At the r²SCANh level, RuCuGe₂₄Si₃₂P₆ (space group P1) shows a computed bandgap energy of 0.00 eV.
At the r²SCAN+rVV10 level, AgCu₃In₄Te₈ (space group P1) shows a computed bandgap energy of 0.46 eV.